Simulation summary

Q: What does LAK on r2SCAN geometries give for a Ga atom (bonded to 4 O; 2.35 Å from the defect) at two interstitial H from a split H2 (charge 0; as one H on metal and a hydroxyl; the metals nearest to either H are Zn at 1.6 Å, Zn at 1.9 Å, Ga at 2.3 Å, Zn at 2.5 Å and In at 2.7 Å) in amorphous InGaZnO_x (In/Ga/Zn molar ratio 3/1/2) (remark: such values missed their lab check; a learned potential made the glass; includes a lasting rearrangement of the glass)?
A: The quadrupole coupling C_Q of ⁷¹Ga is -22.5 MHz.

Q: What does HSE06 on r2SCAN geometries give for a Ga atom (bonded to 4 O at 1.85 to 1.90 Å) in amorphous Ga-Zn oxide (Ga:Zn = 2:1) (defect-free, quenched sample 8) (remark: such values missed their lab check; a learned potential made the glass)?
A: The quadrupole coupling C_Q of ⁷¹Ga is -16.5 MHz.

Q: What does LAK on r2SCAN geometries give for a Ga atom (bonded to 4 O; 3.81 Å from the defect) at an O vacancy with one H 3.1 Å away (charge -1; as H on metal; the missing O was bonded to 3 Ga; the metals nearest to the vacant site are Ga at 1.6 Å, Ga at 2.3 Å, Ga at 2.6 Å, Ga at 3.0 Å and Zn at 3.2 Å) in amorphous InGaZnO_x (In/Ga/Zn molar ratio 1/4/1) (remark: such values missed their lab check; a learned potential made the glass; it may ionize in a larger cell; metals trap two of the electrons, and in HSE06 such forms are almost never as stable as charge +1; includes a lasting rearrangement of the glass)?
A: The quadrupole coupling C_Q of ⁷¹Ga is 36.0 MHz.

Task: estimate the r2SCAN result for a Ga atom (bonded to 4 O; 3.37 Å from the defect) at interstitial H (charge -1; as H on metal; nearest metals Ga at 1.6 Å, Zn at 2.2 Å, Zn at 2.8 Å, Ga at 2.9 Å and Ga at 3.0 Å) in amorphous gallium zinc oxide with an atomic Ga:Zn ratio of 5:1 (remark: such values missed their lab check; a learned potential made the glass; usually not the lowest form at this charge; the sign means little, as η is near 1).
Answer: quadrupole coupling C_Q of ⁷¹Ga 10.8 MHz and field-gradient asymmetry η 0.90

Q: What does HSE06 on r2SCAN geometries give for a Ga atom (bonded to 4 O; 2.89 Å from the defect) at an O vacancy (charge 0; the missing O was bonded to 4 In; nearest metals In at 1.7 Å, In at 2.3 Å, In at 2.6 Å, In at 2.7 Å and Ga at 2.9 Å) in amorphous indium gallium oxide with an atomic In:Ga ratio of 3:1 (remark: such values missed their lab check; a learned potential made the glass; it may ionize in a larger cell)?
A: The quadrupole coupling C_Q of ⁷¹Ga is 22.3 MHz.

Task: estimate the HSE06 on r2SCAN geometries result for a Ga atom (bonded to 5 O; 3.94 Å from the defect) at an O vacancy holding one H (charge -1; as H on metal; the missing O was bonded to 1 In and 2 Ga; nearest metals Ga at 1.3 Å, Ga at 2.0 Å, In at 2.2 Å, Ga at 3.5 Å and Ga at 3.6 Å) in amorphous indium gallium oxide with an atomic In:Ga ratio of 1:5 (remark: such values missed their lab check; a learned potential made the glass; metals trap two of the electrons, and in HSE06 such forms are almost never as stable as charge +1).
Answer: quadrupole coupling C_Q of ⁷¹Ga 22.0 MHz

Q: What does HSE06 on r2SCAN geometries give for a Ga atom (bonded to 4 O at 1.82 to 1.87 Å) in amorphous gallium zinc oxide with an atomic Ga:Zn ratio of 1:2 (defect-free quenched configuration #3) (remark: such values missed their lab check; a learned potential made the glass; the sign means little, as η is near 1)?
A: The quadrupole coupling C_Q of ⁷¹Ga is -18.4 MHz.

Task: estimate the r2SCAN result for a Ga atom (neighbours O at 1.81, 1.82 and 1.87 Å; H at 1.67 Å; nearest metal Ga at 3.01 Å; 1.67 Å from the defect) at interstitial H (charge -1; as H on metal; nearest metals Ga at 1.7 Å, In at 1.8 Å, Ga at 2.7 Å, In at 3.1 Å and Ga at 3.3 Å) in amorphous In-Ga oxide (In:Ga = 1:1) (remark: such values missed their lab check; a learned potential made the glass; usually not the lowest form at this charge; includes a lasting rearrangement of the glass).
Answer: quadrupole coupling C_Q of ⁷¹Ga 29.7 MHz and field-gradient asymmetry η 0.78

Task: estimate the LAK on r2SCAN geometries result for a Ga atom (with a share of the trapped electrons; neighbours O at 1.84, 1.85 and 1.90 Å; nearest metal Ga at 2.66 Å; 1.54 Å from the defect) at an O vacancy (charge 0; the missing O was bonded to 2 Ga and 1 Zn; nearest metals Ga at 1.5 Å, Ga at 1.6 Å, Zn at 1.9 Å, Ga at 3.5 Å and Zn at 3.5 Å) in amorphous InGaZnO_x (In/Ga/Zn molar ratio 1/3/2) (remark: such values missed their lab check; a learned potential made the glass).
Answer: quadrupole coupling C_Q of ⁷¹Ga 8.7 MHz and field-gradient asymmetry η 0.46

Task: estimate the LAK on r2SCAN geometries result for a Ga atom (bonded to 4 O; 2.59 Å from the defect) at interstitial H (charge +1; as a hydroxyl; nearest metals Zn at 2.4 Å, Zn at 2.4 Å, Zn at 2.5 Å, Ga at 2.6 Å and Zn at 2.6 Å) in amorphous InGaZnO_x (In/Ga/Zn molar ratio 1/3/6) (remark: such values missed their lab check; a learned potential made the glass; the sign means little, as η is near 1).
Answer: quadrupole coupling C_Q of ⁷¹Ga 10.7 MHz

Q: What does LAK on r2SCAN geometries give for a Ga atom (bonded to 5 O; 2.40 Å from the defect) at interstitial H (charge -1; as a hydroxyl; nearest metals Ga at 2.4 Å, Ga at 2.6 Å, Ga at 2.8 Å, Ga at 2.8 Å and Ga at 2.9 Å) in Ga<sub>2</sub>O<sub>3</sub> with an amorphous structure (remark: such values missed their lab check; a learned potential made the glass; metals trap two of the electrons)?
A: The quadrupole coupling C_Q of ⁷¹Ga is 15.2 MHz.

Q: What does LAK on r2SCAN geometries give for a Ga atom (bonded to 5 O; 2.96 Å from the defect) at an O vacancy holding two H (charge 0; as two H on metals; the missing O was bonded to 2 Ga and 1 Zn; nearest metals Ga at 1.6 Å, Ga at 2.1 Å, Zn at 2.1 Å, Ga at 3.2 Å and In at 3.5 Å) in amorphous In-Ga-Zn oxide (In:Ga:Zn = 10:1:1) (remark: such values missed their lab check; a learned potential made the glass; includes a lasting rearrangement of the glass)?
A: The quadrupole coupling C_Q of ⁷¹Ga is 25.1 MHz.